DFT results

Compound, Symmetry, System, Method, Average displacement of first-nearest-neighbor atoms away from the defect site [angstrom], Greatest distance moved by any host atom [angstrom]
Zn5Ag2Ir, "C2/m, #12", "neutral Ag antisite on the Ir site (Ag_Ir), 32-atom cell", r2SCAN, 0.066, 0.087
Pd7Rh, "Fm-3m, #225", "neutral Rh-site vacancy (V_Rh), 32-atom cell", r2SCAN, -0.016, 0.016
InAu2Ni, "P4/mmm, #123", "neutral In antisite on the Ni site (In_Ni), 32-atom cell", r2SCAN, 0.082, 0.180
AgPd4Ca2Sb3, "P-4m2, #115", "neutral Ag antisite on the Pd site (Ag_Pd) (site 3 of 3), 30-atom cell", r2SCAN, 0.026, 0.241